DFT results

* rhombohedral BaPdZnGa [R3m, rhombohedral]: DFT (PBEsol) min. optical phonon freq. at Γ (imag. as negative) 56.10 cm-1, phonon resistivity ρph perpendicular to c at T = 300 K 27.51 micro-ohm cm, phonon-limited electrical resistivity ρc at 300 K 129.7 micro-ohm cm, electron-phonon coupling constant λ 0.666, electron mean free path at 300 K 4.347 nm
* orthorhombic VMnIrNi [Pmmm, orthorhombic], uniaxial strain ε = +1% along [100]: r2SCAN meta-GGA (remark: doubtful) min. optical phonon freq. at Γ (imag. as negative) 152.2 cm-1
* 4H-silicon carbide: PET-OMat-S (machine-learned potential) min. optical phonon freq. at Γ (imag. as negative) 190.4 cm-1
* orthorhombic YLuO3 [Pnma, orthorhombic], +3% biaxial strain parallel to (001): r2SCAN meta-GGA min. optical phonon freq. at Γ (imag. as negative) 51.02 cm-1, ε∞ (isotropic average) 4.121, static refractive index n(0) averaged over directions 2.030
* tetragonal Y3PdAg2 [P4/mmm, tetragonal], using the Y3PdZn2 cell parameters: PET-OMat-S (machine-learned potential) min. optical phonon freq. at Γ (imag. as negative) 58.10 cm-1
* Li5Cd4 [P-3m1]: MACE-MPA-0 (machine-learned potential) min. optical phonon freq. at Γ (imag. as negative) 43.78 cm-1
* orthorhombic VRh [Cmmm, orthorhombic]: DFT-LDA min. optical phonon freq. at Γ (imag. as negative) 141.3 cm-1
* HfMoTi2N4 [Pmmm]: PET-MAD-S 1.6 (machine-learned potential) min. optical phonon freq. at Γ (imag. as negative) -289.8 cm-1
* tetragonal Cd4SeSPo2 [I-4, tetragonal]: r2SCAN meta-GGA min. optical phonon freq. at Γ (imag. as negative) 30.72 cm-1
* monoclinic Cu2CdSiSeTe3 [Cm, monoclinic]: HISS min. optical phonon freq. at Γ (imag. as negative) 49.35 cm-1
* tetragonal Ni2CuAl4 [I4/mmm, tetragonal]: HSE06 hybrid DFT min. optical phonon freq. at Γ (imag. as negative) 85.50 cm-1
* tetragonal Ni2AuAl [P4/mmm, tetragonal]: HSE12s min. optical phonon freq. at Γ (imag. as negative) 123.4 cm-1
* Hf2InN [R-3m]: MACE-MPA-0 (machine-learned potential) min. optical phonon freq. at Γ (imag. as negative) 78.27 cm-1
* orthorhombic BeCa2O3 [Imm2, orthorhombic]: DFT (PBEsol) (remark: doubtful: two programs disagree under PBEsol) min. optical phonon freq. at Γ (imag. as negative) 68.82 cm-1
* 3R-niobium diselenide [R3m, rhombohedral], +1% biaxial strain parallel to (0001): BEEF-vdW min. optical phonon freq. at Γ (imag. as negative) 121.5 cm-1
* trigonal TaNbSi2C4 [P3m1, trigonal]: DFT (PBEsol) min. optical phonon freq. at Γ (imag. as negative) 58.54 cm-1, phonon resistivity ρph perpendicular to c at T = 300 K 120.3 micro-ohm cm, phonon-limited electrical resistivity ρc at 300 K 90.40 micro-ohm cm, electron-phonon coupling constant λ 0.961, electron mean free path at 300 K 2.416 nm
* Ti5In [P-62m], -0.5% biaxial strain in the (0001) plane: r2SCAN meta-GGA min. optical phonon freq. at Γ (imag. as negative) 124.8 cm-1
* MgRh5 [R32]: PET-OMAD-S (machine-learned potential) min. optical phonon freq. at Γ (imag. as negative) 116.6 cm-1
* rhombohedral Zr3Si3N8 [R-3m, rhombohedral]: vdW-DF3-opt2 min. optical phonon freq. at Γ (imag. as negative) 118.5 cm-1
* cubic titanium diselenide (TiSe2) [Fd-3m, cubic], using the TiS2 cell parameters: r2SCAN meta-GGA min. optical phonon freq. at Γ (imag. as negative) 103.8 cm-1
* Be2CdZnTe4 [P3m1]: DFT (PBEsol) min. optical phonon freq. at Γ (imag. as negative) 27.73 cm-1, ε∞ (isotropic average) 8.130, static refractive index n(0) averaged over directions 2.851
* Y2CuZn [P4/mmm]: r2SCAN meta-GGA min. optical phonon freq. at Γ (imag. as negative) 99.46 cm-1
* cubic RuRhZnSn [F-43m, cubic]: r2SCAN meta-GGA (remark: doubtful: differences from other cells or methods may come from unequal k-meshes, smearings or other settings) min. optical phonon freq. at Γ (imag. as negative) 176.7 cm-1
* tetragonal MnFeAl2 [P4/mmm, tetragonal]: DFT-LDA min. optical phonon freq. at Γ (imag. as negative) 221.9 cm-1
* 2H-tungsten diselenide: HSE06+D3 min. optical phonon freq. at Γ (imag. as negative) 20.78 cm-1
* irarsite (IrAsS) [P2_13, cubic]: r2SCAN meta-GGA min. optical phonon freq. at Γ (imag. as negative) 129.5 cm-1, ε∞ (isotropic average) 13.83, static refractive index n(0) averaged over directions 3.719, ne − no 0.000
* fluorite-type AuIn2, uniaxial strain ε = -0.75% along [110]: optB88-vdW min. optical phonon freq. at Γ (imag. as negative) 107.0 cm-1
* FeIn [P6/mmm]: HISS min. optical phonon freq. at Γ (imag. as negative) 21.37 cm-1
* NiAgCu2 [I-4m2]: HSE06 hybrid DFT min. optical phonon freq. at Γ (imag. as negative) 122.1 cm-1
* rhombohedral La2ZnNiO6 [R-3, rhombohedral]: DFT (PBEsol) min. optical phonon freq. at Γ (imag. as negative) 67.66 cm-1
* tetragonal CuAu2AsSe4 [I-42m, tetragonal]: HSE06 hybrid DFT min. optical phonon freq. at Γ (imag. as negative) -26.74 cm-1
* tetragonal Ru2Ir3Ag [P4/mmm, tetragonal]: MACE-MPA-0 (machine-learned potential) min. optical phonon freq. at Γ (imag. as negative) 66.49 cm-1